amorphous indium-zinc oxide (5:1 In:Zn), O atom (bonded to 3 In and 1 Zn; 3.25 Å from the defect) at interstitial H (charge -1; as H on metal; nearest metals Zn at 1.7 Å, In at 2.2 Å, In at 2.4 Å, Zn at 3.1 Å and In at 3.1 Å) / DFT (r2SCAN) (remark: such values missed their lab check; a learned potential made the glass; usually not the lowest form at this charge; includes a lasting rearrangement of the glass) / C_Q(¹⁷O): -1.12 MHz / electric field gradient asymmetry parameter: 0.85
pristine (101) facet of anatase TiO2, top Ti atom (originally bonded to 5 O) carrying 2 acnac (the surface has 2 H on its O atoms; acnac = 4-iminopent-2-en-2-olate), 1.55 nm^2 surface supercell / r2SCAN+rVV10 (remark: a state may be metastable; crowded by its periodic images) / Bader partial charge on the titanium atom: 2.27 e / total Bader charge on the ligands: -1.00 e / outward movement of the Ti atom: 2.69 Å / shortest Ti–surface bond length: 1.71 Å / number of surface bonds retained by the Ti atom: 1
amorphous 5:1:6 indium-gallium-zinc oxide, In atom (bonded to 5 O; 3.44 Å from the defect) at an O vacancy holding two H (charge +2; as one H on metal and a hydroxyl; the missing O was bonded to 4 Zn; nearest metals Zn at 1.9 Å, Zn at 1.9 Å, Zn at 2.0 Å, Zn at 2.0 Å and Ga at 3.6 Å) / LAK on r2SCAN geometries (remark: such values missed their lab check, which had only other elements; a learned potential made the glass; the sign means little, as η is near 1) / quadrupole coupling constant C_Q of ¹¹⁵In: -131 MHz
tetragonal HfSiO4 (I41/amd), Cu_Hf center, charge +1, spin 2, about C1 symmetry, nucleus: Si with 4 O at 1.60 to 1.71 Å, 4.11 Å from the atom with the most spin / hybrid DFT (HSE06) (remark: a lower, rearranged state exists) / spin density integrated over the atom's Voronoi cell: -0.008 electrons / integrated s spin density inside the atomic PAW sphere: -0.003 electrons / local p-channel spin population (PAW-sphere projection): -0.009 electrons
cubic Y2O3 (Ia-3), Ge_Y-Si_Y pair, charge -2, on the Y site with 6 O at 2.25 to 2.33 Å, atom: O with 1 Si at 1.65 Å and 2 Y at 2.41 Å, 1.7 Å from the defect / HSE06 ΔSCF on r2SCAN geometries (remark: such values missed their lab check) / O 1s binding energy shift with respect to the pristine bulk: -0.04 eV
reaction Ru(CH2CHCHCH2)(PhEt)* → Ru(CH2CHCHCH2)* + PhEt* on Ru(10-15) precovered with 1.2 PhEt per nm², 1.69 nm² cell, PhEt: ethylbenzene / rev-vdW-DF2 (remark: this method missed its lab check on clean surfaces' barriers; the barrier may be too high, as the path starts above the reactants' lowest state; the saddle has no imaginary mode on a rigid slab; the clean surface's value is doubtful) / ΔΔE_TS (covered − clean, each vs. gas phase): 0.39 eV
a free-standing (110) film of 6 cation layers cut from rutile (P42/mnm) TiO2, 2×1 cell, bare, doped with 1 Ta for Ti and 1 N for O per 38 Å² cell, dopants in the middle layers / one-shot HSE06 on r2SCAN+rVV10 orbitals and geometries (remark: not checked against measurements; one-shot gaps come out too wide in this compound; the k-mesh can miss a band edge) / electron affinity (E_vac − EC), higher-E_vac face: 4.46 eV / EA (lower-vacuum-level face): 4.33 eV / theoretical VBM–CBM gap (counting any surface states): 3.5 eV
reaction CoCl2* + SiI3* → CoCl* + SiClI3* on the Co/Si-terminated CoSi2(110) surface / RPBE//rev-vdW-DF2 (remark: close to its periodic image, so may depend on the cell's size; only an estimate, as no saddle converged) / Ea relative to separately adsorbed reactants: 1.19 eV
amorphous 1:1:4 indium-gallium-zinc oxide, Zn atom (bonded to 4 O and 1 H; to 5 O without the defect; 1.69 Å from the defect) at an O vacancy holding one H (charge -1; as H on metal; the missing O was bonded to 1 Ga and 2 Zn; nearest metals Ga at 1.6 Å, Zn at 1.7 Å, Zn at 2.3 Å, Zn at 3.1 Å and Zn at 3.2 Å) / DFT (r2SCAN) (remark: such values missed their lab check; a learned potential made the glass; metals trap two of the electrons, and in HSE06 such forms are almost never as stable as charge +1) / ⁶⁷Zn NMR quadrupolar coupling parameter C_Q: -26.9 MHz / electric field gradient asymmetry parameter: 0.65
rhombohedral YOF (R-3m), P on Y's site / DFT (r2SCAN) / Bader charge on P for defect charge state q = -2: 0.88 e
tetragonal PbTiO3 (P4mm), Ni on Ti's site / hybrid DFT (HSE06) (remark: this charge state isn't settled) / d_min(Ni–O), q = -3: 2.02 Å / displacement of Ni from the lattice site in charge state -3: 0.03 Å
amorphous In-Ga-Zn oxide (In:Ga:Zn = 2:3:1), O atom (bonded to 1 In and 2 Ga; 3.95 Å from the defect) at an O vacancy holding one H (charge -1; as H on metal; the missing O was bonded to 2 In and 2 Ga; nearest metals In at 1.6 Å, In at 2.1 Å, Ga at 2.2 Å, Ga at 2.3 Å and Zn at 3.4 Å) / DFT (r2SCAN) (remark: such values missed their lab check; a learned potential made the glass; metals trap two of the electrons, and in HSE06 such forms are almost never as stable as charge +1) / C_Q(¹⁷O): 5.88 MHz / electric field gradient asymmetry parameter: 0.47
Pb/GaN(10-10) (single adatom, bare surface) / r2SCAN+rVV10 / dTS(ad–N), shortest, lowest-barrier hop: 2.31 Å / height h at the TS of the most favorable hop, above the top atom of the clean surface: 1.88 Å / Bader charge at the transition state of the lowest-barrier hop: 0.54 e / absolute value of the Hirshfeld-projected spin moment on the adatom, easiest-hop TS: 0.01 μ_B
isolated B adatom on W(211) / DFT-PBEsol / dTS(ad–W), shortest, lowest-barrier hop: 2.14 Å / height h at the TS of the most favorable hop, above the top atom of the clean surface: 0.84 Å / Bader charge at the transition state of the lowest-barrier hop: -0.63 e / absolute value of the Hirshfeld-projected spin moment on the adatom, easiest-hop TS: 0.00 μ_B
hydroxylated m-HfO2(-111) with 2.3 terminal and 2.3 bridging OH groups per nm², band of the antisymmetric C-H stretch of CH2 bonded to C and Si (mixed with the antisymmetric C-H stretch of CH2 bonded to two C; one mode per cell) at the reacting site after the step O-H* + Si(nPr)Cl3 → O-Si(nPr)Cl2* + HCl, supercell cross-section 1.3 nm² / r2SCAN+rVV10 (remark: not checked against measurements; the product may have lower forms) / infrared intensity per cell for polarization perpendicular to the surface: 0.3 km/mol
the reaction 9/2 [Cu(Me-amd)]2(g) + 9 [Al(CH3)2Cl]2(g) → Cu9Al4(s) + 9 Al(Me-amd)Cl2(g) + 5 Al(CH3)3(g) + 21 CH3(g), Me-amd: N,N'-dimethylacetamidinate / CCSD(T) with measured sublimation enthalpies and rev-vdW-DF2's formation energy of the solid / enthalpy change of the reaction at 298 K: 30.37 eV